## TiN(100) (bare) versus OH-terminated a-HfO2 at 6.7 per nm², initial uptake of diethylzinc with no inhibitor, partial pressure of the precursor: 10 Pa
transition-state theory on rev-vdW-DF2//r2SCAN+rVV10 (no better than guessing on published processes) results
remark: this method missed its lab check on sticking probabilities; first steps on ideal surfaces, not a film's selectivity; one patch of a glass that a learned potential made; the limits are for a further step that takes 1 s or no time; this approach missed its lab check on selectivity; uptake on TiN(100) may be too high
lower end of the estimated range of log10 of the TiN(100) versus HfO2 uptake-rate ratio at 150 °C: -11.2
lower end of the estimated range of log10 of the TiN(100) versus HfO2 uptake-rate ratio at 250 °C: -8.9
lower end of the estimated range of log10 of the TiN(100) versus HfO2 uptake-rate ratio at 350 °C: -7.4
log10(r_TiN(100)/r_HfO2) upper bound (150 °C): -4.8
log10(r_TiN(100)/r_HfO2) upper bound (250 °C): -3.6
log10(r_TiN(100)/r_HfO2) upper bound (350 °C): -2.8